First-principles data

spinel CuInSnS4 (Imma, #74) / HSE06 with spin-orbit coupling / electron density-of-states effective mass on the n side: 0.62 m0 / calculated offset of the lowest direct gap above the band gap: 0.18 eV
Ge1 In1 Se1 (R-3m, #166) / HSE06 with spin-orbit coupling / electron density-of-states effective mass on the n side: 0.14 m0 / calculated offset of the lowest direct gap above the band gap: 0.00 eV
delafossite CuInO2 (R-3m) / HSE06 with spin-orbit coupling / electron density-of-states effective mass on the n side: 0.47 m0 / calculated offset of the lowest direct gap above the band gap: 0.92 eV
Ba3 Na4 P4 (Immm, #71) / HSE06 with spin-orbit coupling / electron density-of-states effective mass on the n side: 1.43 m0 / calculated offset of the lowest direct gap above the band gap: 0.13 eV